DFT results

Br1 Cl4 K5 (R$\bar{3}$m, #166), (11$\bar{2}$0) slab, slab thickness = 4.6 Å by PET-OMat-S+D3(BJ) (machine-learned potential) => surface energy σ 0.32 J/m^2
LaCo2Ge (R-3m), (11-20) surface, 6.1 Å film by DFT-LDA => surface energy σ 1.61 J/m^2
O2 Pb1 Sn1 (P4/nmm, #129), 2D slab, number of layers: 1 by r2SCAN+rVV10 (remark: doubtful) => valence band maximum below the vacuum level 5.99 eV
Ge2 Ta1, slab model of the (0001) surface, ca. 11 Å thick, outermost germanium exchanged for arsenic by GGA-PBEsol => E$_{vac}$ − E$_F$ 4.38 eV
Ni4GeSi3 (Pm) by PET-OMat-S (machine-learned potential) => B$_0$ 156 GPa
Bi1 Ge1 Sb1 Te4 (R3m, #160), 2D slab, number of layers: 1 by r2SCAN+rVV10 => ⟨d$_{NN}$⟩ 3.003 angstrom, distance between the outermost atomic planes 10.93 angstrom, unit-cell edge length a 4.283 angstrom
fluorite-type CoSi$_2$ (Fm$\bar{3}$m, #225) by rSCAN => electronic density of states near the Fermi level (within about 0.4 eV) 0.329 states/eV per atom
As2 Ca1 Fe1 Mn1 (I$\bar{4}$m2, #119) by DFT-LDA (remark: doubtful: it includes the strain energy of another functional's geometry) => ΔE$_f$ -0.54 eV/atom